{"compound": "Cr2GaN", "space_group": "R-3m", "method": "DFT-r2SCAN", "net moment [μB per atom]": 1.23}
{"compound": "rhombohedral Ni2Co2Fe", "space_group": "No. 160", "system": "+1.5% biaxial strain parallel to (0001), zero out-of-plane strain", "method": "DFT-r2SCAN", "net moment [μB per atom]": 1.57}
{"compound": "trigonal InPd6Gd2", "space_group": "No. 164", "system": "+1.5% strain applied along the [0001] axis", "method": "DFT-r2SCAN", "net moment [μB per atom]": 1.60}
{"compound": "tetragonal CoZnS2", "space_group": "No. 115", "system": "in the ZnCoSe2 lattice", "method": "r²SCAN+rVV10", "net moment [μB per atom]": 0.00}